Computed values

| Crystal | Case | Functional | Remark | Result |
|---|---|---|---|---|
| elementary step WCl6* → WCl5* + Cl* on the Si termination of tetragonal WSi2(112) at 18.5 nm⁻² W precoverage | surface cell area 1.24 nm² | RPBE//rev-vdW-DF2 | an adsorbed state may be short-lived; it may split as it lands; the layer is metastable; only an estimate, as no saddle converged | activation barrier from the adsorbed reactant 0.08 eV; reverse activation barrier from the separately adsorbed products 4.27 eV |
| dissociation of adsorbed MoO2I2 into adsorbed MoOI2 and O on B-precovered Mo(321) (16.2 B atoms per nm²) | surface cell area 1.11 nm² | rev-vdW-DF2 | this method missed its lab check on clean surfaces' barriers; it may split as it lands; the saddle has no imaginary mode on a rigid slab; the surface itself rearranges; the search may have missed a lower arrangement of the layer | activation barrier from the adsorbed reactant 0.91 eV |
| cyclo[CCCH2CH2CHCHCH2CH2]_ads → cyclo[CCCH2CH2CCHCH2CH2]_ads + H_ads at the iridium (100) surface | - | RPBE//rev-vdW-DF2 | - | activation barrier from the adsorbed reactant 0.26 eV |
| the reaction chd* → cyclo[CH2CHCHCHCHCH]* + H* on Ru(0001) precovered with 7.9 CO per nm² | 1.02 nm² cell, chd: 1,3-cyclohexadiene | RPBE//rev-vdW-DF2 | the reactant is unbound in this method, so this means little | activation barrier from the adsorbed reactant 0.08 eV |